compound, space group, functional, heat of formation [eV atom⁻¹]
LaRh2ZnSi, P4/nmm, r²SCAN, -0.95
rhombohedral Ba2PtGaO6, R-3m, r²SCAN, -2.00